{"compound": "ErPdGa2", "space_group": "Cmcm", "method": "r2SCAN meta-GGA", "volume [Å³/atom]": 18}
{"compound": "Ni12Pd4B", "space_group": "Im-3m", "system": "(111) face, slab: large", "method": "RPBE", "adsorption energy of H2O by RPBE [eV]": -0.20, "adsorption energy of NH3 by RPBE [eV]": -0.96, "adsorption energy of H2O less that of NH3 by RPBE [eV]": 0.77}
{"compound": "fluorite-type CoSi2", "method": "r2SCAN meta-GGA", "bulk modulus [GPa]": 198, "lab value": "CoSi2 (Fm-3m): bulk modulus = 158 GPa (298 K, 660 A film on Si(100), from fitted C11 and C12, Brillouin scattering)"}
{"compound": "Sc3Ni8Pt", "space_group": "R3m", "method": "r2SCAN meta-GGA", "density [g/cm³]": 8.50, "energy above competing phases [meV/atom]": 3, "cohesive energy [eV/atom]": 5.07, "states at Fermi level [per eV per atom]": 0.69}
{"compound": "TaNbC2", "space_group": "P63/mmc", "system": "(10-12) face", "method": "r2SCAN meta-GGA", "surface energy [J/m2]": 2.4}
{"compound": "Ge", "space_group": "P2/m", "method": "r2SCAN+rVV10", "energy of formation [eV/atom]": 0.0}
{"compound": "YbNi4In", "space_group": "F-43m", "method": "r2SCAN meta-GGA", "remark": "the magnetic order is undecided", "largest atomic moment [μB]": 0.21, "magnetisation [T]": 0.11, "size of the spin polarisation at Fermi level [%]": 40, "lead of parallel spins over the best other order [meV per magnetic atom]": 2}
{"compound": "TlAl7W12O48", "space_group": "P1", "method": "r2SCAN meta-GGA", "energy of formation [eV/atom]": -2.5}
{"compound": "BaHf15O31", "space_group": "P1", "method": "r2SCAN meta-GGA", "volume [Å³/atom]": 12}
{"compound": "Sr2BeS3", "space_group": "Pnma", "method": "HSE06 hybrid DFT", "calculated band gap [eV]": 3.3}
{"compound": "YHf2N3", "space_group": "P-3m1", "method": "r2SCAN meta-GGA", "shear modulus [GPa]": 170, "Young's modulus [GPa]": 412}
{"compound": "Hf3TaPd5", "space_group": "P4/nmm", "method": "r2SCAN meta-GGA", "density [g/cm³]": 13.33, "energy above competing phases [meV/atom]": 23, "cohesive energy [eV/atom]": 5.97, "states at Fermi level [per eV per atom]": 0.59}